Calculated properties

amorphous indium gallium oxide with an atomic In:Ga ratio of 1:1, In atom (neighbours O at 2.01, 2.02, 2.11, 2.12 and 2.45 Å; nearest metal Ga at 3.04 Å), pristine structure from quench run 7 by HSE06 ΔSCF on r²SCAN geometries (remark: not checked against measurements; a learned potential made the glass) -> ΔEB(In 3d) with respect to the pristine-film In average 0.08 eV
GaAlAs2 (P-4m2) with Si on 12.5% of the Al sites (1.4×10²¹ cm⁻³), ordered alloy, periodic array of neutral dopants, at the undoped r2SCAN lattice by DFT (r2SCAN) (remark: not checked against measurements; rough, as the carriers share unlike valleys) -> average linear lattice strain if the cell were allowed to relax -0.058 %, fractional change in the c lattice constant if the supercell were relaxed 0.068 %, lattice strain ε⊥c for an unconstrained cell -0.122 %, fractional lattice constant change divided by dopant number density -0.43 Å3, theoretical bandgap variation arising from impurity-induced lattice strain alone 0.002 eV
amorphous indium gallium zinc oxide with an atomic ratio of In:Ga:Zn = 1:3:6, Ga atom (bonded to 4 O; 2.85 Å from the defect) at an O vacancy holding one H (charge +1; as H on metal; the missing O was bonded to 1 Ga and 2 Zn; nearest metals Zn at 1.8 Å, Ga at 1.8 Å, Ga at 2.8 Å, Zn at 2.9 Å and Zn at 3.4 Å) by DFT (r2SCAN) (remark: such values missed their lab check; a learned potential made the glass) -> C_Q(⁷¹Ga) 12.6 MHz, quadrupole asymmetry parameter η 0.36
BN (F-43m), (O_N + S_N) complex, ground-state structure at each charge state q by DD-r²SCAN (remark: not checked against measurements) -> lowest principal value of the force dipole tensor at defect charge q = 0 (positive when it dilates the crystal) 11.9 eV, intermediate eigenvalue of the elastic dipole tensor in charge state 0 (positive for lattice expansion) 27.5 eV, elastic dipole tensor, max. principal value (q = 0, > 0 for expansion) 60.7 eV
Si0.5Ge0.5(100)-(2×1) slab whose dimer atoms each carry one Cl, O atom (in O3Ru; bonded to Ru) of reacted RuO4 (split into O2Ru (on Ge and Si), O (on Ge and Si) and O (on Si)), adsorbate coverage of 0.82 per nm² by HSE06 ΔSCF on r²SCAN+rVV10 geometries (remark: not checked against measurements; one random arrangement of the alloy; other products may be lower; less sure, as electrons probably drifted into a level that the hole pulls down) -> O 1s core-level shift (CLS) from the line of O bound to Ru in gas-phase RuO4 -3.29 eV
amorphous In-Ga-Zn oxide (In:Ga:Zn = 2:3:1), Ga atom (bonded to 4 O; 3.62 Å from the defect) at an O vacancy (charge 0; the missing O was bonded to 2 In, 1 Ga and 1 Zn; nearest metals Zn at 1.6 Å, Ga at 1.7 Å, In at 2.4 Å, In at 2.6 Å and In at 3.5 Å) by HSE06 on r²SCAN geometries (remark: such values missed their lab check; a learned potential made the glass) -> C_Q(⁷¹Ga) -7.7 MHz
bare θ-TaN(0001), ending in Ta, surface Ta atom (bonded to 3 N, and to O of the adsorbate; level with the adsorbate-free surface's top heavy atom) beside reacted MeOH (split into CH3O (on Ta) and H (on Ta)), adsorbate coverage of 1.12 per nm² by r²SCAN ΔSCF on r²SCAN+rVV10 geometries (remark: its lab check passed, but had no case like this; the surface is metastable, as it has a lower form; other products may be lower) -> EB(Ta 4f7/2) − EB(substrate Ta 4f7/2) -0.63 eV, Ta 4f7/2 CLS in the initial-state approximation, relative to the substrate peak -0.20 eV, Ta 4f7/2 XPS shift due to final-state effects, measured from the substrate's own peak -0.43 eV
gaseous ZrCl3(OPh), name: trichloro(phenoxo)zirconium by G0W0@ωB97X-D3(BJ)//ωB97X-D3(BJ) (remark: not checked against measurements) -> BE of occupied level 25 (levels counted from the highest, degeneracies grouped) 31.5 eV, BE of occupied level 26 (levels counted from the highest, degeneracies grouped) 38.8 eV
amorphous indium gallium oxide with an atomic In:Ga ratio of 2:1, Ga atom (bonded to 6 O; 3.94 Å from the defect) at interstitial H (charge -1; as H on metal; nearest metals In at 1.9 Å, In at 1.9 Å, Ga at 2.6 Å, In at 3.2 Å and Ga at 3.3 Å) by LAK on r²SCAN geometries (remark: such values missed their lab check; a learned potential made the glass; usually not the lowest form at this charge; includes a lasting rearrangement of the glass) -> C_Q(⁷¹Ga) -13.0 MHz
the reaction MoOF4* → MoF4* + O* on Mo(110) precovered with 7.1 CH3 per nm², 1.12 nm² cell by harmonic transition-state theory on optB88-vdW//rev-vdW-DF2 (remark: the same calculation in rev-vdW-DF2 missed its lab check on clean surfaces' barriers; the layer rearranges into a higher form than its reference, and a lower one may exist; may be too fast, as any rise to the separated fragments isn't counted) -> decadic logarithm of the forward rate coefficient in s⁻¹ at 200 °C 9.1, decadic logarithm of the forward rate coefficient in s⁻¹ at 300 °C 9.7, decadic logarithm of the forward rate coefficient in s⁻¹ at 400 °C 10.1
SiO2/Si3N4, N dangling bond (backed by two Si) with Se in place of the N (charge +1; spin moment 1 μB; 5.5 Å into the amorphous Si3N4 from the interface; nearest its centre are Se at 0.0 Å, Si at 2.3 Å and Si at 2.3 Å) in a stack by PBEsol on HSE06 geometries (remark: atoms' shifts narrowly missed their lab check; one small model of the interface) -> defect-induced Si 2p XPS binding energy shift in the initial-state approximation for the one atom of the lower-valued of 2 types located 2.3 Å from the center of the defect 0.77 eV, initial-state ΔBE(Si 2p) due to the defect (single atom, higher ΔBE of 2 site types 2.3 Å from defect center) 0.87 eV, defect-induced initial-state N 1s CLS of a single atom at 2.3 Å from the centre of the defect 1.41 eV, defect-induced initial-state N 1s binding-energy shift averaged over 2 atoms 3.0 Å from the defect center 0.47 eV, initial-state contribution to the defect-induced N 1s binding-energy shift ΔEB, averaged over 2 atoms 3.1 Å from the defect center (algebraically lower of 2 distinct shifts at that distance) 0.48 eV, initial-state ΔBE(N 1s) due to the defect (single atom, higher ΔBE of 2 site types 3.1 Å from defect center) 0.66 eV
reaction Ir(acac)3* + O* → Ir(CH3C(O)CC(CH3)O)(acac)2* + OH* on Ir(211) precovered with 5.5 O per nm², 1.82 nm² cell, acac: acetylacetonate by harmonic transition-state theory on RPBE//rev-vdW-DF2 (remark: the layer rearranges into a higher form than its reference, and a lower one may exist; the search may have missed a lower arrangement of the layer; may be too fast, as any rise to the separated fragments isn't counted) -> log10 of the forward rate constant in site⁻¹ s⁻¹ at 200 °C and unit coverages 3.1, log10 of the forward rate constant in site⁻¹ s⁻¹ at 300 °C and unit coverages 4.9, log10 of the forward rate constant in site⁻¹ s⁻¹ at 400 °C and unit coverages 6.2
α-cristobalite SiO2(101) with 4.9 single silanols per nm², band of the O-H stretch of weakly hydrogen-bonded OH bonded to Si (the lower in wavenumber of 2 such; one mode per cell) at the reacting site after the step O-Ru(C5H5)* + HCOOH → O-Ru(O2CH)* + CpH (earlier: RuCp2 binds at O-H and loses Cp as CpH), 1.6 nm² cell by rev-vdW-DF2 (remark: not checked against measurements; the product may have lower forms) -> infrared intensity per cell for polarization perpendicular to the surface 0.1 km/mol
gas-phase reaction between RuOF4 and SiH4 yielding the addition product RuH(SiH3O)F4 by r²SCAN-D4 on a saddle from the learned potential OrbMol-v2 (remark: not checked against measurements; DFT didn't confirm this saddle) -> Eel(TS) − ΣE_el(isolated reactants) for the singlet path 73.0 kJ/mol
Al(CH3CH(CH2)CH3)3 adsorbed on Al/Sc-terminated Al3Sc(111) precovered with 2.0 (MeCp) per nm², 2.03 nm² cell by rev-vdW-DF2 -> nearest-neighbor distance from adsorbate Al to surface Al 2.92 angstrom, longest Al-C bond length in the adsorbate 2.04 angstrom, r_max(C–C), adsorbate-internal bonds 1.55 angstrom
reaction Ni(iPr-amd)* + H* → Ni* + HiPr-amd* on Al-terminated Ni2Al3(10-11), HiPr-amd: N,N'-diisopropylacetamidine, iPr-amd: N,N'-diisopropylacetamidinate by rev-vdW-DF2 -> nickel-nitrogen distance in the activated complex (bond being broken) 3.11 angstrom, nitrogen-hydrogen distance in the activated complex (bond being formed) 1.33 angstrom, ν‡ (magnitude of the imaginary frequency, fixed slab) 1330 cm⁻¹, net charge on the adsorbate at the saddle point (Bader partitioning) -2.82 e, ZPVE correction to the forward barrier height -0.04 eV
zinc blende InP, point defect Pd_In, total spin moment of 3 μB in the 0 charge state and 2 μB in the -1 charge state by HISS (remark: the spin is unsure; such barriers missed their lab check, and real ones can be far lower) -> ΔEb for e⁻ capture (Marcus), initial charge state 0 0.79 eV, classical activation energy for hole capture at charge -1, from the CC diagram 0.63 eV, Marcus hole-capture barrier, q = -1 0.46 eV
otherwise clean Si(001)-(2×1) surface, band of the Si-Cl stretch of Cl bonded to Si (one mode per cell) at the reacting site before the step Cl* + H* → HCl(g) (at the two atoms of one dimer (Si-Cl and Si-H)), cell area 2.4 nm² by DFT-PBEsol (remark: not checked against measurements) -> infrared intensity per cell for polarization perpendicular to the surface 21 km/mol
zinc-blende GaAs (F-43m), Zn on Ga's site next to a vacancy of Ga, net spin 0 μB at charge -2 and 1 μB at charge -3 by hybrid DFT (HSE06) (remark: the same atoms are lower as another defect; the spin is unsure; the pair isn't bound at some charges) -> (2-/3-) defect level above the top of the valence band 0.72 eV, (2-/3-) defect level below the bottom of the conduction band 0.63 eV
atomic N adsorbed on bare tetragonal W2N(001), of the β-Mo2N type, coverage 0.68 per nm² by RPBE (remark: the surface is metastable, as it has a lower form) -> shortest bond from adsorbate N to surface W 1.98 angstrom
the aqueous cleavage of the Si-C bond of Si(OSiH3)2(OH)-CH3 (a cluster model of a low-k organosilicate) by water (helped by NH3), 3 further explicit waters, etchant at 1 mol/L, associative path by r²SCAN-D4/SMD//B3LYP-D4 (remark: this method missed its lab check) -> relative Gibbs energy of the pre-reactive complex (25 °C, separated reactants as zero) 9.9 kJ/mol, relative Gibbs energy of TS1 (Si-O bond forming and H transfer, 25 °C, separated reactants taken as zero) 59.5 kJ/mol, G(adduct intermediate) − G(separated reactants) at 25 °C 54.0 kJ/mol, G_rel(TS2) at 25 °C (Si–C bond rupture and H transfer, separated reactants = 0) 149.8 kJ/mol, product-complex free energy at 25 °C, referenced to the free reactants -86.3 kJ/mol
bare anatase TiO2(101), etch step *Ti + *OH + HBr(g) → *Ti-Br + H2O(g) (HBr turning OH into H2O; once the site has reacted with 1 HBr), 1.16 nm² cell by r²SCAN+rVV10 (remark: not checked against measurements; a higher saddle may lie on the way; includes a rearrangement after desorption; the barrier may be largely the molecule's release from another site) -> overall energy barrier (largest increase from any state to a subsequent one, including desorption) 0.85 eV
water attack on cluster-modeled GeO2 (Ge(OGeH3)2(OH)-OGeH3) with Ge-O bond rupture in aqueous solution, associative reaction in pure water with 3 more waters included explicitly by ωB97M-V/SMD//B3LYP-D4 (remark: this method missed its lab check) -> Gibbs free energy barrier at 25 °C (largest rise from the reactants or any preceding minimum) 67.6 kJ/mol, log10 of the pseudo-first-order Eyring rate constant per bond in s⁻¹ at 25 °C in pure water 1.0
monoclinic HfO2 (P2_1/c), (Ta_Hf + Y_Hf) complex, charge 0, atom: Ta with 7 O at 1.91 to 2.21 Å, part of the defect by PBEsol ΔSCF on r²SCAN geometries (remark: such values missed their lab check, which had only other elements; the frozen core may make Ta's shifts 10 to 20% too large) -> ΔEB(Ta 4f) relative to Ta_Hf (q = +1) -0.28 eV